Calculated properties

Crystal, System, Method, Remark, Result
sapphire (Al₂O₃), "C replacing O, charge +1, spin 1/2, about C1 symmetry, nucleus: Al with 6 O at 1.83 to 1.97 Å, 2.92 Å from the atom with the most spin", PBEsol on HSE06 geometries, this charge is never the stable one, quadrupole coupling eQVzz/h of ²⁷Al 4.79 MHz; net spin on the atom (in its Voronoi cell) 0.007 electrons
AlN, "P replacing Al, charge -1, spin 1/2, about Cs symmetry, nucleus: Al with 4 N at 1.82 to 1.91 Å, 3.5 Å from the atom with the most spin, mean of 2 alike", HSE06 hybrid DFT, this charge is never the stable one, quadrupole coupling eQVzz/h of ²⁷Al -6.67 MHz; field-gradient asymmetry η 0.19; net spin on the atom (in its Voronoi cell) 0.002 electrons; net s spin on the atom (in its PAW sphere) -0.001 electrons; net d spin on the atom (in its PAW sphere) 0.001 electrons